monoclinic HfO2 (P21/c), N on O's site next to Sn on Hf's site, charge +2, spin 1/2, on the O site with 3 Hf at a mean 2.08 Å, about C1 symmetry, nucleus: Hf with 7 O at 2.03 to 2.25 Å, 3.08 Å from the atom with the most spin; HSE (remark: the isotropic part lacks core polarization); ¹⁷⁷Hf HFC principal value A_ii (lowest in magnitude) 22.9 MHz; hafnium-177 hyperfine interaction tensor eigenvalue with the middle absolute value 23.2 MHz; ¹⁷⁷Hf A-tensor eigenvalue of largest magnitude 31.0 MHz
ordered Hf0.5Zr0.5O2 (Pc), La(Hf)–Y(Zr) pair, polar orthorhombic phase, Hf and Zr in alternate (001) planes, charge -1, spin 1/2, about C1 symmetry, nucleus: Hf with 7 O at 2.02 to 2.22 Å, 2.2 Å from the atom with the most spin; HSE (remark: this charge is never the stable one; the defect's images may have set the spin's place; the isotropic part lacks core polarization); ¹⁷⁷Hf HFC principal value A_ii (lowest in magnitude) -21.9 MHz; hafnium-177 hyperfine interaction tensor eigenvalue with the middle absolute value -23.2 MHz; ¹⁷⁷Hf A-tensor eigenvalue of largest magnitude -24.8 MHz
hexagonal La2O3 (P-3m1), Hf(La)–V(La) pair, charge -3, spin 1/2, about C1 symmetry, nucleus: Hf with 5 O at 1.99 to 2.13 Å, part of the defect, 4.05 Å from the atom with the most spin; HSE (remark: not fully relaxed; probably depends on the cell's size; the isotropic part lacks core polarization); ¹⁷⁷Hf HFC principal value A_ii (lowest in magnitude) 22.1 MHz; hafnium-177 hyperfine interaction tensor eigenvalue with the middle absolute value 22.3 MHz; ¹⁷⁷Hf A-tensor eigenvalue of largest magnitude 22.7 MHz
HfSiO4 (I41/amd), F on O's site next to interstitial H, charge +1, spin 1/2, about C1 symmetry, nucleus: Hf with 8 O at 2.11 to 2.27 Å, 4.11 Å from the atom with the most spin; HSE (remark: this charge is never the stable one; the isotropic part lacks core polarization); ¹⁷⁷Hf HFC principal value A_ii (lowest in magnitude) 6.83 MHz; hafnium-177 hyperfine interaction tensor eigenvalue with the middle absolute value 6.85 MHz; ¹⁷⁷Hf A-tensor eigenvalue of largest magnitude 9.36 MHz